DFT results

According to r²SCAN+D4, orthorhombic AcAsS (Pnma) has a formation enthalpy of -1.9 eV atom⁻¹.
According to r2SCAN, AlB2-type LuB2 has a formation enthalpy of -0.8 eV atom⁻¹.